Simulation summary

Cu(P(CH3)3)(acac) adsorbed on Al-terminated θ-CuAl2(001) precovered with 15.9 Al per nm², 1.83 nm² cell, acac: acetylacetonate / rev-vdW-DF2 (remark: an adsorbed state may be short-lived) / minimum adsorbate–surface Cu–Al distance 2.51 Å / minimum adsorbate–surface O–Al distance 1.79 Å / minimum adsorbate–surface C–Al distance 2.15 Å / length of the longest C-C bond within the adsorbed species 1.53 Å / maximum C-O bond length within the adsorbate 1.44 Å / adsorbate Cu–O bond length 2.20 Å